First-principles data

| compound | symmetry | case | measured | method | result |
|---|---|---|---|---|---|
| Sr3LaCu2Al2O10 | P21, no. 4 | wavelength: 555, thickness: 200 | - | DFT (r2SCAN) | minimum plasma frequency over polarization directions 0.39 eV; ω_p,mid/ω_p,max (principal values) 0.97; reflectivity at 555 nm 9 %; −Re(ε)/Im(ε) at a wavelength of 555 nm 0.00; L* 37; a* -3 |
| Sb3AsO6 (1 0 0) surface | P21, no. 4 | - | - | DFT (r2SCAN) | surface energy 0.24 J m⁻² |
| NaYSnTe3 | Imm2, no. 44 | - | - | r2SCAN+rVV10 | D_calc 5.39 g/cm^3; E_coh 3.85 eV/atom |
| NiNb2O6 | P42/mnm | - | NiNb2O6 (columbite-type orthorhombic, Pbcn): band gap 2.2 eV | r2SCAN+U | calculated minimum direct band gap 2.69 eV |
| Sc2Sn3TeO12 | Cmmm, no. 65 | - | - | hybrid DFT (HSE06) | calculated VBM–CBM gap 3.57 eV |
| MgCo2O4 | Cmcm | - | - | DFT (r2SCAN) | mean atomic volume 8.5 Å³/atom |
| Na4Li3Mo3O12Cl | P-43n, no. 218 | - | - | DFT (r2SCAN) | mean atomic volume 17.6 Å³/atom |
| Mg3GeSe4 | Cmmm, no. 65 | - | - | DFT (r2SCAN) | bulk modulus B_0 65 GPa |
| Al2SnTe | I-42d, no. 122 | temperature: 300 | - | DFT (r2SCAN) | phonon thermal conductivity κ_ph in the direction where it is highest, from the Boltzmann equation with r2SCAN at 300 K 18.72 W/m·K; κ_L (avg., isotopically pure, 300 K, r2SCAN-BTE) 19.08 W/m·K; four-phonon (4ph) share of scattering among the phonons responsible for heat transport at 300 K from the Peierls–Boltzmann equation in r2SCAN 12.0 %; mean free path above which phonons carry half of the heat at 300 K (Boltzmann transport, r²SCAN) 232.7 nm; lattice thermal conductivity κ_a at 300 K from r2SCAN BTE calculations 18.72 W/m·K; κ_L along b at 300 K (r2SCAN, phonon BTE) 18.72 W/m·K |
| weberite-type Y3TaO7 | C2221, no. 20 | - | - | r2SCAN, quasi-harmonic to first order | average linear CTE at 300 K (r2SCAN) 4.1 ppm/°C; mean α_L (r²SCAN, 300–1000 K) 5.1 ppm/°C; r2SCAN Grüneisen parameter γ at 300 K 0.71; (∂P/∂T)_V at 300 K (r2SCAN) 1.73 MPa/K |
| MgCd3Ge2Te3Se3 | R3m | - | - | r2SCAN+rVV10 | calculated VBM–CBM gap 1.08 eV |
| Sr2InIrO6 | C2/m, no. 12 | - | - | DFT (r2SCAN) | enthalpy of formation -2.07 eV/atom |